Calculated properties

At the PBE level, Nb2Hf3Se8Te2 (space group P3m1) (remark: doubtful: it includes the strain energy of another functional's geometry) shows an enthalpy of formation of -0.99 eV per atom. At the PBEsol level, In2Zr3Ca3C2 (space group P-4m2) shows an enthalpy of formation of -0.29 eV per atom. According to r2SCAN, AlGaB2N4 (space group Amm2) has an enthalpy of formation of -0.92 eV per atom. At the MACE-MPA-0 (machine-learned potential) level, R-niobium(V) oxide shows an enthalpy of formation of -2.74 eV per atom. Experiment gives Nb2O5 (phase not stated) a formation enthalpy of -463.2 kcal/mol, or -2.869 eV/atom (298 K). At the r2SCAN level, LiCu3In2 (space group P63/mmc) (remark: doubtful: it includes the strain energy of another functional's geometry) shows an enthalpy of formation of 0.06 eV per atom. At the MACE-MPA-0 (machine-learned potential) level, ordered NiGe0.125Si0.875 (space group R3) shows an enthalpy of formation of -0.42 eV per atom. According to MACE-MPA-0 (machine-learned potential), IrMoSi (space group F-43m) has an enthalpy of formation of -0.29 eV per atom. At the PBE level, ordered Sn0.25Si0.75O2 (space group P3) shows an enthalpy of formation of -2.40 eV per atom.